DFT results

compound & symmetry & system & method & remark & result \\
\hline
As1 Au1 S1 & #4 & - & rev-vdW-DF2 & - & V/N 22 Å³/atom \\
Mg4 O5 V1 & #87 & temperature: 300, grain: 20, mass of: V, mass: 24.3 & Boltzmann equation in r²SCAN+U, with V's mass set to 24.3 & without scattering by spins & orientation-averaged phonon thermal conductivity at room temperature from the Boltzmann transport equation using r²SCAN+U and a modified mass for one element 38.74 W/mK; largest principal value of the r2SCAN+U BTE lattice thermal conductivity tensor at room temperature after mass substitution on one element 39.17 W/mK; lattice thermal conductivity along the least conductive direction at room temperature (BTE, r2SCAN+U, atomic mass of one element modified) 37.87 W/mK; lattice thermal conductivity anisotropy ratio κ_max/κ_min at room temperature (BTE, r2SCAN+U, one element's mass changed) 1.03; isotopically pure κ_lat at room temperature (orientational average, phonon BTE, r²SCAN+U, mass substitution on one element) 41.86 W/mK; lattice thermal conductivity along the a axis at room temperature from the Boltzmann transport equation using r²SCAN+U, with the mass of one element altered 39.17 W/mK \\
lithium strontium orthosilicate (Li2SrSiO4) & #152 & - & r²SCAN+rVV10 & - & V/N 11 Å³/atom \\
ordered AgIn0.5Ga0.5S2 & #121 & temperature: 50 & Boltzmann equation in the hybrid HSE06 & - & average lattice thermal conductivity at 50 K from the Boltzmann transport equation (HSE06) 17.86 W/mK; lowest principal lattice thermal conductivity (LTC) at 50 K from an HSE06 phonon BTE calculation 17.63 W/mK; lattice thermal conductivity anisotropy ratio κ_max/κ_min at 50 K (BTE, HSE06) 1.02; mean relative phonon linewidth at 50 K (BTE, HSE06) 0.28 %; coherence (tunnelling) conductivity normalised to total κL at 50 K (HSE06 + BTE) 0.11 % \\
NaCu2Te2 & P-3m1 & - & DFT (LDA) & - & mass density 6.14 g cm⁻³; energy relative to competing phases 13 meV atom⁻¹; N(EF) 0.49 per eV per atom \\
Ge4 O9 Sr1 & #150 & - & Boltzmann equation in r²SCAN & - & relative coherence contribution to the lattice thermal conductivity at room temperature (BTE, r2SCAN) 29.02 %; average phonon broadening relative to mode frequency at room temperature from the BTE with the r2SCAN functional 2.13 % \\
MgPd2In3 & Cmcm & - & DFT-r2SCAN & - & incompressibility 72 GPa \\
Li4 P2 Sr1 & #166 & - & DFT-r2SCAN & - & net spin moment 0.0 μ_B/atom \\